DFT results

H$_\text{i}$ in beta-SnB$_4$O$_7$ (under the most favorable growth conditions for the defect) was studied in r²SCAN with HSE06 band edges, where its formation energy (charge +1, Fermi level at VBM) equals -0.77 eV and its formation energy (charge -1, Fermi level at VBM) equals 5.81 eV.